crystal; space group; case; method; remark; highest Γ-point phonon frequency [cm^-1]
orthorhombic Cu2CdGeS2Se2; Fmm2, no. 42; (001)-plane biaxial strain: -2.4%; DFT-HSE06; without LO-TO splitting; 368
La3Zn2Si; Cmmm; -; DFT-HSE06; without LO-TO splitting; 242